Calculations on Bi substituting for S (site 3 of 5) in Cd3Zn3S5Se in P3m1 (1 in 15) with DFT-PBE (remark: doubtful: the moment doesn't fit the electron count, so bands are partly filled on this k-mesh) yield a net spin magnetic moment per cell of 0.750 Bohr magnetons and a max. atomic spin moment m<sub>s</sub> of 0.498 Bohr magnetons.
Calculations on Zr<sub>2</sub>InC MAX phase with DFT-r2SCAN yield a lattice parameter a of 3.364 angstrom and a c lattice constant of 15.04 angstrom. In the lab, it shows a = 3.34, c = 14.91 Å (MAX phase).
Calculations on the point defect As<sub>Si</sub> in orthorhombic platinum silicide in Pnma, no. 62 (site fraction 1/16) with DFT-PBEsol yield a density of states within about 0.4 eV of the Fermi energy of 0.264 states/eV per atom.
Calculations on the (0 1 0) facet of In<sub>3</sub>PSb<sub>2</sub> in Imm2, no. 44 (film 6.7 angstroms in thickness) with DFT-PBEsol yield an EA of 4.54 eV.
Calculations on ordered PbHf<sub>0.5</sub>Ti<sub>0.5</sub>O<sub>3</sub> in P4/mmm, no. 123 with DFT-PBEsol yield a ΔH<sub>f</sub> of -2.42 eV/atom.
Calculations on the (0 1 0) facet of FeCoNi in Imm2, no. 44 (film 8.8 angstroms in thickness) with DFT-PBEsol yield a mean nearest-neighbor separation of 2.435 angstrom, a separation of the film's two opposite outermost atomic planes of 7.000 angstrom and a closest atom–atom distance of 2.418 angstrom.
With optB88-vdW, we obtain for the point defect Pd<sub>Ru</sub> in RuGe in Pm-3m, no. 221 (site fraction 1/16) a calculated HOMO-LUMO energy gap ΔE<sub>HL</sub> of 0.000 eV.
Calculations on a film with its surfaces parallel to the (110) planes of lithium chloride (thickness ~7 Å, Ag replacing the outermost Li atoms) with HSE06@PBE yield an EA of 3.65 eV.
Calculations on the point defect V<sub>Si</sub><sup>×</sup> (site 6 of 13) in GeSi<sub>13</sub> in R3m, no. 160 (42-atom supercell, Si-rich conditions) with DFT-PBE (remark: doubtful: it includes the strain energy of another functional's geometry) yield a ΔE<sub>f</sub> of 3.18 eV.
Calculations on the point defect V<sub>Si</sub><sup>×</sup> (next to 4 Si) in GeSi<sub>2</sub> in I-4m2, no. 119 (periodic cell with 30 atoms) with TASK yield a calculated widest DOS gap near the Fermi level E<sub>F</sub> of 0.427 eV and a calculated HOMO-LUMO energy gap ΔE<sub>HL</sub> of 0.000 eV.
With DFT (LDA), we obtain for the (0 0 1) facet of Ni<sub>3</sub>Al<sub>4</sub> in C2/m, no. 12 (film 9.1 angstroms in thickness) a density of states within about 0.2 eV of the Fermi energy of 0.552 states/eV per atom.
Calculations on the point defect Sb<sub>Mg</sub> in ordered Cd<sub>0.5</sub>Mg<sub>0.5</sub>O in P3m1, no. 156 (site fraction 1/9) with DFT-PBE yield a lattice parameter a of 3.481 angstrom, a c lattice constant of 5.679 angstrom, a mean dopant-site bond length (CN = 4) of 2.154 angstrom and a change in average atomic volume of 2.432 %.